Simulation summary

| Crystal | Symmetry | Case | Method | Remark | Result |
|---|---|---|---|---|---|
| bare (110) facet of InAs | - | etch step *InCl + Cl2(g) → *InCl-Cl + Cl (on 1 As), where Cl is shared with In (Cl2 splitting its Cl-Cl bond; once the site has reacted with 1 Cl2), 1.57 nm² surface cell | r²SCAN+rVV10 | the saddle covers only a later part of the step | In-Cl distance at the transition state (a bond that the reaction forms) 3.00 Å; Cl-Cl distance at the transition state (a bond that the reaction breaks) 3.40 Å; lower bound on the transition state's imaginary frequency 52 cm-1 |
| bromellite (BeO) | - | interstitial Hf atom, in the energetically most favorable arrangement on its migration route | PBEsol | a rival form or path lies close; not checked against measurements | relaxation volume (charge +2, Fermi level at the valence band top) 24.6 Å³; relaxation volume (charge +2, Fermi level at the conduction band bottom) 40.0 Å³ |
| baddeleyite-type HfO₂ | - | complex of a Sn-on-Hf substitution and a N-on-O substitution, lowest formation energy configuration for each q | r2SCAN | not checked against measurements | relaxation volume (charge +2, Fermi level at the valence band top) 2.6 Å³; relaxation volume (charge +2, Fermi level at the conduction band bottom) 4.4 Å³ |
| Hf₀.₅Zr₀.₅O₂ in the tetragonal P42/nmc structure with Mg replacing 3.12% of the cations, charge-balanced by vacancies on 1.56% of the O sites | - | coherent with the (001) plane of the polar phase at +1% biaxial strain, in its own most stable orientation, one SQS supercell (Zr₁₆Hf₁₅MgO₆₃) | PBEsol | the same calculation in r2SCAN+rVV10 missed its lab check; the tetragonal cell is distorted, and is tetragonal only on average | energy relative to the polar Pca21 film 43.1 meV per formula unit |
| (0001) surface of β-Si₃N₄ carrying 6.0 fluorine atoms and 6.0 NH groups per nm², following HF adsorption to a coverage of 4.0 nm⁻² | - | reaction HF(g) → HF(surface, split or whole), 1.50 nm² surface cell | HSE06//r²SCAN+rVV10 | not checked against measurements; a rebuilt layer, which a real surface needn't reach | mean reaction energy (from 2.7 per nm² up to this coverage) -0.87 eV |
| a Si vacancy near the interface of ZrO2/SiO2 on Si(001) | - | 1.7 Å into the Si from interface 1, the upper (001) face of Si against SiO2, at a site bonded to 4 Si, Fermi level at the VBM of Si, against Si | r2SCAN | one site in one model; a nearby site is lower; a lower state of another sort isn't counted; includes a wider rearrangement of the stack; not converged with the cell's size; not checked against measurements | formation energy (charge -2) 5.16 eV |
| Ru(tmm)(CO)3 adsorbed on Ru(10-15) precovered with 8.9 CO per nm² | - | 1.69 nm² cell, tmm: trimethylenemethane | r²SCAN+rVV10//rev-vdW-DF2 | the same calculation in rev-vdW-DF2 missed its lab check on clean surfaces; an adsorbed state may be short-lived; it may split as it lands | change in adsorption energy from the clean surface (positive if weaker) 1.77 eV |
| Ga₂O₃ in the amorphous state | - | O atom (bonded to 3 Ga; 3.00 Å from the defect) at interstitial H (charge +1; as a hydroxyl; nearest metals Ga at 2.4 Å, Ga at 2.5 Å, Ga at 2.7 Å, Ga at 3.0 Å and Ga at 3.5 Å) | r2SCAN | not checked against measurements; a learned potential made the glass; includes a lasting rearrangement of the glass; without the cell's charged background, about 0.2 eV higher per unit of positive charge; with the core hole its sign may differ | initial-state O 1s binding-energy shift (relative to its element's mean in the defect-free film) 0.03 eV; initial-state O 1s binding-energy shift (relative to the same atom without the defect) 0.02 eV |
| MoS2 | - | recoiling Mo atom, 2H polytype, bonded to 6 S, 150-atom cell at 0 K, at r2SCAN+rVV10's lattice, kicked along [-1 0.73 0.27 -0.02], 55° from pointing at a bonded neighbour, on a line that passes 0.8 Å from the Mo atom 3.1 Å ahead, one trajectory after a recoil of 42.8 eV | r²SCAN molecular dynamics | - | distance of the struck atom from its site (at 69.3 fs) 3.08 Å; distance of the struck atom from its site (at 102.54 fs) 3.37 Å; distance of the struck atom from its site (at 150.75 fs) 2.93 Å; distance of the struck atom from its site (at 226.68 fs) 2.51 Å; distance of the struck atom from its site (at 341.88 fs) 3.27 Å; distance of the struck atom from its site (at 509.46 fs) 4.00 Å |
| (0001)-oriented wurtzite-phase ZnO, surface-hydroxylated to 5.6 bridging OH groups/nm² | - | C atom (bonded to 3 H and N; one of 2 alike) of intact adsorbed SiMe3(NMe2), coverage = 0.92/nm2 | HSE06 ΔSCF on r²SCAN+rVV10 geometries | its lab check passed, but had no case like this; the slab has an unscreened polarization field; the slab's own field lowers the top's lines by roughly 0.2 eV against the substrate's; a bond of the surface opens | core-level C 1s binding energy (from the vacuum level of the adsorbate-free surface, calibrated to one measured line) 289.36 eV |
| wurtzite AlN | P6₃mc | complex of a C-on-N substitution and a B-on-Al substitution, charge 0, spin 1/2, about C1 symmetry, nucleus: N with 1 B at 1.66 Å and 3 Al at 1.91 to 1.92 Å, 2.66 Å from the atom with the most spin | HSE06 | - | isotropic ¹⁴N hyperfine coupling a 7.78 MHz; axial ¹⁴N hyperfine coupling b (A∥ = a + 2b) 2.09 MHz; quadrupole coupling eQVzz/h of ¹⁴N 1.51 MHz; field-gradient asymmetry η 0.08; net spin on the atom (in its Voronoi cell) 0.037 electrons; net s spin on the atom (in its PAW sphere) 0.003 electrons |
| yttrium-doped Al₀.₆₇Sc₀.₃₃N, hexagonal BN-like polymorph with planarity enforced, 16.7% cation-site doping | - | pinned to the wurtzite polymorph's (0001) surface mesh, biaxial in-plane strain of +1%, cation disorder from a single Al₂₄Sc₁₆Y₈N₄₈ SQS | HSE06 on r²SCAN+rVV10 geometries | this method missed its lab check | theoretical band gap (counting any defect levels) 2.03 eV |
| the second transition state in the aqueous cleavage of the Si-N bond of Si(OH)3-N(SiH3)2 (a cluster model of silicon nitride) by water (helped by acetic acid) | - | 3 further explicit waters, etchant at 1 mol/L, associative path; at this point: Si-N breaks and H transfer | ωB97M-V/SMD//B3LYP-D4 | - | Si-N Wiberg bond order (bond to the leaving group) 0.36; intrinsic atomic orbital charge on the central Si 1.85 e; intrinsic atomic orbital charge on the leaving N -1.10 e |
| alpha-quartz SiO₂ | - | complex of an interstitial Na atom and a Ga-on-Si substitution, charge 0, atom: Ga with 4 O at 1.78 to 1.85 Å, part of the defect | r²SCAN ΔSCF | such values missed their lab check, which had only other elements | core-level Ga 2p binding-energy shift (relative to Ga on Si's site at charge -1) 1.24 eV; initial-state part of the Ga 2p shift (relative to Ga on Si's site at charge -1) 1.26 eV; final-state (screening) part of the Ga 2p shift (relative to Ga on Si's site at charge -1) -0.02 eV |
| amorphous In-Ga-Zn oxide (In:Ga:Zn = 1:2:1) | - | O atom (bonded to 1 In, 1 Ga and 1 Zn; 3.73 Å from the defect) at an O vacancy (charge +2; the missing O was bonded to 1 In, 1 Ga and 2 Zn; nearest metals Ga at 2.5 Å, In at 2.6 Å, Zn at 2.6 Å, Zn at 3.4 Å and Ga at 3.5 Å) | r2SCAN | not checked against measurements; a learned potential made the glass; without the cell's charged background, about 0.2 eV higher per unit of positive charge; with the core hole its sign may differ | initial-state O 1s binding-energy shift (relative to its element's mean in the defect-free film) 0.72 eV; initial-state O 1s binding-energy shift (relative to the same atom without the defect) 0.63 eV |
| the reaction Rh(cod)(Cp)* → Rh(cod)* + (Cp)* on Rh(211) precovered with 7.3 CO per nm² | - | 1.78 nm² cell, cod: 1,5-cyclooctadiene | optB88-vdW//rev-vdW-DF2 | the same calculation in rev-vdW-DF2 missed its lab check on clean surfaces' barriers; an adsorbate's ring lies on the surface, and has nearly left its metal | activation barrier from the adsorbed reactant 0.21 eV |
| In-Zn-O in the amorphous phase (In:Zn at. ratio 1:3) | - | In atom (bonded to 5 O; 3.65 Å from the defect) at an O vacancy (charge +2; the missing O was bonded to 1 In and 4 Zn; nearest metals Zn at 2.0 Å, Zn at 2.1 Å, Zn at 2.3 Å, In at 2.4 Å and Zn at 3.0 Å) | HSE06 on r²SCAN geometries | such values missed their lab check, which had only other elements; a learned potential made the glass; includes a lasting rearrangement of the glass; the sign means little, as η is near 1 | quadrupole coupling C_Q of ¹¹⁵In 135 MHz |
| Si(110) whose top-layer Si atoms each carry one F | - | etch step F(g) → F (on its neighbour Si), with the surface's Si-Si parted (the first reaction of F• near the Si-Si chain bond of (*Si)(*SiF)2SiF), 1.25 nm² surface cell | r²SCAN+rVV10 | this method missed its lab check on barriers; another bond may react more easily; no saddle was found; semilocal DFT tends to lower or remove radicals' barriers | activation barrier (from the start of the path) 0.00 eV |
| bixbyite In₂O₃ | - | Rh-on-In substitution, charge +2, spin 1, on the In site with 6 O at a mean 2.18 Å, about Ci symmetry, nucleus: O with 1 Rh at 2.02 Å and 3 In at 2.22 to 2.28 Å, 2.02 Å from the atom with the most spin, mean of 2 alike | DD-PBE0 on HSE06 geometries | - | isotropic ¹⁷O hyperfine coupling a -0.24 MHz; axial ¹⁷O hyperfine coupling b (A∥ = a + 2b) -2.28 MHz; quadrupole coupling eQVzz/h of ¹⁷O -5.47 MHz; net spin on the atom (in its Voronoi cell) 0.006 electrons |
| bare Ge(100), with buckled dimers (p(2×2)) | - | band of the rock of CH3 bonded to Si (the highest in wavenumber of 3 such; 3 modes per cell) at the reacting site after the step SiMe3(NMe2) → SiMe3* + NMe2*, 1.3 nm² cell | r²SCAN+rVV10 | not checked against measurements; the product may have lower forms | infrared intensity (per cell, field normal to the surface) 60 km/mol |
| hexagonal La₂O₃ | - | complex of a N-on-O substitution and an Al-on-La substitution, charge -1, at a 4-fold site of O, C1 but nearly Cs symmetry, local vibrational mode: the 3rd highest of 4 | HSE06 at r²SCAN's lattice | its lab check passed, but had no case like this | harmonic wavenumber 624 cm-1 |
| a layer of atomic N on the Mo/Si-terminated tetragonal MoSi2(110) surface | - | 9.3 N atoms/nm² | BEEF-vdW on rescaled rev-vdW-DF2 geometries | the same calculation in rev-vdW-DF2 missed its lab check on pure metals; the layer reconstructs the surface, and other reconstructions may be lower; metastable, as a structure with another adatom moved lies lower | mean adsorption energy per N atom (N taken from gaseous NH3 minus 3/2 H2, negative if exothermic) 0.35 eV |
| the reaction MoOCl4* → MoCl4* + O* on Mo(321) precovered with 7.2 Cl per nm² | - | 1.11 nm² cell | optB88-vdW//rev-vdW-DF2 | the same calculation in rev-vdW-DF2 missed its lab check on clean surfaces' barriers; an adsorbed state may be short-lived; it may split as it lands; the layer rearranges into a higher form than its reference, and a lower one may exist; further bonds break past the saddle | activation barrier from the adsorbed reactant 0.07 eV |
| aqueous-phase scission of the silicon–oxygen bond in Si(OSiH₃)(OH)₂-OSiH₃ (a molecular model for SiO₂) by the OH⁻ ion | - | no added explicit waters, c(etchant) = 1 mol dm⁻³, via an associative pathway | r²SCAN-D4/SMD//B3LYP-D4 | this method missed its lab check; with so few waters the barrier may be far off | Gibbs energy barrier at 25 °C (largest rise from the reactants or any minimum reached first) 58.6 kJ/mol; log10 of the Eyring rate per bond in s⁻¹ (25 °C, 1 mol/L of etchant) 2.5 |